When BaSrCaSeO₆ (F4̄3m) is calculated with r2SCAN meta-GGA, the rms displacement along one axis at 0 K (Ba) is 0.034 Å, the rms displacement along one axis at 0 K (Sr) is 0.047 Å, the rms displacement along one axis at 0 K (Ca) is 0.042 Å, the rms displacement along one axis at 0 K (Se) is 0.031 Å and the rms displacement along one axis at 0 K (O) is 0.062 Å.
We ran r2SCAN meta-GGA on Be₃Al₂Si₆O₁₈ beryl and found that its rms displacement along one axis at 0 K (Be) is 0.059 Å, its rms displacement along one axis at 0 K (Al) is 0.043 Å, its rms displacement along one axis at 0 K (Si) is 0.038 Å and its rms displacement along one axis at 0 K (O) is 0.055 Å.
We ran r2SCAN meta-GGA on LaCuO₂ (P6₃/mmc) and found that its rms displacement along one axis at 0 K (La) is 0.036 Å, its rms displacement along one axis at 0 K (Cu) is 0.050 Å and its rms displacement along one axis at 0 K (O) is 0.059 Å.
When CaRu₂O₆ (P3̄1m) is calculated with r2SCAN meta-GGA, the rms displacement along one axis at 0 K (Ca) is 0.050 Å, the rms displacement along one axis at 0 K (Ru) is 0.033 Å and the rms displacement along one axis at 0 K (O) is 0.056 Å.
We ran r2SCAN+rVV10 on SiNF (Pmn21) and found that its rms displacement along one axis at 0 K (Si) is 0.042 Å, its rms displacement along one axis at 0 K (N) is 0.051 Å and its rms displacement along one axis at 0 K (F) is 0.064 Å.
We ran r2SCAN+rVV10 on Cs2Ge2S5 (C2/c) and found that its rms displacement along one axis at 0 K (Cs) is 0.052 Å, its rms displacement along one axis at 0 K (Ge) is 0.046 Å and its rms displacement along one axis at 0 K (S) is 0.062 Å.
We ran r2SCAN meta-GGA on MgBe2N2 (P-3m1) and found that its rms displacement along one axis at 0 K (Mg) is 0.047 Å, its rms displacement along one axis at 0 K (Be) is 0.057 Å and its rms displacement along one axis at 0 K (N) is 0.048 Å.
We ran r2SCAN+rVV10 on lead chloride iodide (PbICl) (Pnma) and found that its rms displacement along one axis at 0 K (Pb) is 0.048 Å, its rms displacement along one axis at 0 K (I) is 0.045 Å and its rms displacement along one axis at 0 K (Cl) is 0.059 Å.
When Y₃Cu₃Sb₄ (I4̄3d) is calculated with r2SCAN meta-GGA, the rms displacement along one axis at 0 K (Y) is 0.042 Å, the rms displacement along one axis at 0 K (Cu) is 0.044 Å and the rms displacement along one axis at 0 K (Sb) is 0.035 Å.
We ran r2SCAN meta-GGA on Mg₂Pt (I4/mcm) and found that its rms displacement along one axis at 0 K (Mg) is 0.059 Å and its rms displacement along one axis at 0 K (Pt) is 0.032 Å.
We ran r2SCAN meta-GGA on KCr₅S₈ (C2/m) and found that its rms displacement along one axis at 0 K (K) is 0.080 Å, its rms displacement along one axis at 0 K (Cr) is 0.042 Å and its rms displacement along one axis at 0 K (S) is 0.048 Å.
We ran r2SCAN meta-GGA on NaCaSiO3(OH) (P21) and found that its rms displacement along one axis at 0 K (Na) is 0.072 Å, its rms displacement along one axis at 0 K (Ca) is 0.047 Å, its rms displacement along one axis at 0 K (H) is 0.118 Å, its rms displacement along one axis at 0 K (Si) is 0.043 Å and its rms displacement along one axis at 0 K (O) is 0.060 Å.
We ran r2SCAN meta-GGA on L12 Pt₃Zn and found that its rms displacement along one axis at 0 K (Pt) is 0.031 Å and its rms displacement along one axis at 0 K (Zn) is 0.044 Å.
When Ca₄ZnO₅ (I4) is calculated with r2SCAN meta-GGA, the rms displacement along one axis at 0 K (Ca) is 0.044 Å, the rms displacement along one axis at 0 K (Zn) is 0.050 Å and the rms displacement along one axis at 0 K (O) is 0.059 Å.
When potassium pentafluorobismuthate(III) (K₂BiF₅) (Pnma) is calculated with r2SCAN meta-GGA, the rms displacement along one axis at 0 K (K) is 0.063 Å, the rms displacement along one axis at 0 K (Bi) is 0.035 Å and the rms displacement along one axis at 0 K (F) is 0.073 Å.
We ran r2SCAN meta-GGA on CaMgGe (Pnma) and found that its rms displacement along one axis at 0 K (Ca) is 0.054 Å, its rms displacement along one axis at 0 K (Mg) is 0.059 Å and its rms displacement along one axis at 0 K (Ge) is 0.044 Å.
When Ca2CrN3 (P-1) is calculated with r2SCAN meta-GGA, the rms displacement along one axis at 0 K (Ca) is 0.048 Å, the rms displacement along one axis at 0 K (Cr) is 0.036 Å and the rms displacement along one axis at 0 K (N) is 0.059 Å.
When SrCaLaBiO₆ (Pc) is calculated with r2SCAN meta-GGA, the rms displacement along one axis at 0 K (Sr) is 0.042 Å, the rms displacement along one axis at 0 K (Ca) is 0.044 Å, the rms displacement along one axis at 0 K (La) is 0.035 Å, the rms displacement along one axis at 0 K (Bi) is 0.027 Å and the rms displacement along one axis at 0 K (O) is 0.061 Å.
We ran r2SCAN+rVV10 on Y₂Ag₂Te₃Se (Cm) and found that its rms displacement along one axis at 0 K (Ag) is 0.054 Å, its rms displacement along one axis at 0 K (Y) is 0.043 Å, its rms displacement along one axis at 0 K (Te) is 0.040 Å and its rms displacement along one axis at 0 K (Se) is 0.045 Å.
We ran r2SCAN meta-GGA on BaY2Si3O10 (P21/m) and found that its rms displacement along one axis at 0 K (Ba) is 0.039 Å, its rms displacement along one axis at 0 K (Y) is 0.036 Å, its rms displacement along one axis at 0 K (Si) is 0.041 Å and its rms displacement along one axis at 0 K (O) is 0.059 Å.
When V₂OF₄ (C2/c) is calculated with r2SCAN+U, the rms displacement along one axis at 0 K (V) is 0.039 Å, the rms displacement along one axis at 0 K (O) is 0.059 Å and the rms displacement along one axis at 0 K (F) is 0.060 Å.
When KGe₂V₃O₉ (P6₃/mmc) is calculated with r2SCAN+U, the rms displacement along one axis at 0 K (K) is 0.069 Å, the rms displacement along one axis at 0 K (Ge) is 0.034 Å, the rms displacement along one axis at 0 K (V) is 0.039 Å and the rms displacement along one axis at 0 K (O) is 0.059 Å.
We ran r2SCAN+rVV10 on Ta₂Se (P4/nmm) and found that its rms displacement along one axis at 0 K (Ta) is 0.028 Å and its rms displacement along one axis at 0 K (Se) is 0.038 Å.
When perovskite sodium magnesium hydride is calculated with r2SCAN meta-GGA, the rms displacement along one axis at 0 K (Na) is 0.075 Å, the rms displacement along one axis at 0 K (Mg) is 0.058 Å and the rms displacement along one axis at 0 K (H) is 0.149 Å.